Calculated properties

Calculations on the band of the symmetric Mo-Cl stretch of Cl bonded to Mo (one mode per cell) at the reacting site after the step O-H* + MoCl5 → O-MoCl4* + HCl on α-cristobalite SiO2(101) with 4.9 single silanols per nm² (1.6 nm² cell) with rev-vdW-DF2 (remark: not checked against measurements; the product may have lower forms; less sure, as it couples to atoms that were held) yield an IR intensity per cell with the field normal to the surface of 15 km/mol.
Calculations on the band of the symmetric C-H stretch of CH2 bonded to C and three Mo (one mode per cell) at the reacting site before the step Et* + H* → C2H6 (earlier: C2H6 dissociates at a bond to H) on bare Mo(110) (1.1 nm² cell) with rev-vdW-DF2 (remark: not checked against measurements) yield an IR intensity per cell with the field normal to the surface of 0.0 km/mol.
With rev-vdW-DF2, we obtain for the band of the symmetric B-H stretch of BH2 bonded to two Si (one mode per cell) at the reacting site after the step BH3(g) → BH2* + H* (at neighbouring atoms of two dimers in one row (bare Si and bare Si)) on otherwise H-terminated Si(001)-2×1 (A_cell = 2.4 nm²) (remark: not checked against measurements; the product may have lower forms) an IR intensity per cell with the field normal to the surface of 4.0 km/mol.
Calculations on the band of the C-C stretch of CH bonded to two C and Ru (mixed with the bend of CH bonded to two C and Ru; the lower in wavenumber of 2 such; 2 modes per cell) at the reacting site after the step O-H* + Ru(EtCp)2 → O-Ru(EtCp)* + EtCpH on hydroxylated α-Al2O3(0001) (15.3 bridging OH/nm²) (A_cell = 1.4 nm²) with r2SCAN+rVV10 (remark: not checked against measurements; the product may have lower forms) yield an IR intensity per cell with the field normal to the surface of 0.3 km/mol.
With r2SCAN+rVV10, we obtain for the band of the Hf-N stretch of NH bonded to Hf and N (mixed with the rock of NH2 bonded to Hf and Si; one mode per cell) at the reacting site after the step N-HfCl3* + N2H4 → N-HfCl2(NHNH2)* + HCl (earlier: HfCl4 binds at N-H and loses Cl as HCl) on β-Si3N4(0001) with 6.0 NH2/nm² and 6.0 NH/nm² (A_cell = 1.5 nm²) (remark: not checked against measurements; the product may have lower forms; less sure, as it couples to atoms that were held) an IR intensity per cell with the field normal to the surface of 8.5 km/mol.
With PBEsol, we obtain for the band of the antisymmetric deformation of CH3 bonded to C (2 modes per cell) at the reacting site after the step O-H* + ZnEt2 → O-ZnEt* + C2H6 on amorphous InGaZnO4 surface model (OH coverage = 6.9 nm⁻²) (A_cell = 1.2 nm²) (remark: not checked against measurements; one small patch, and a learned potential made the glass; the product may have lower forms; rough, from few k-points) an IR intensity per cell summed over both in-plane directions of 7.9 km/mol.